ordered Mg0.2Zn0.8Se0.6Te0.4 (No. 8), (001) in-plane biaxial strain of +2%, no out-of-plane cell relaxation by DFT (r2SCAN) (remark: without LO-TO splitting) → highest zone-center phonon frequency 277 cm-1
Zr3SSe5 (P3m1), at 4 GPa by DFT (LDA) (remark: without LO-TO splitting) → highest zone-center phonon frequency 332 cm-1